Computed values

Calculations on hexagonal Pr3Ga3Ge2O10S3 (space group P-62c) with vdW-DF3-opt2 yield a mean atomic volume of 15.6 Å³/atom.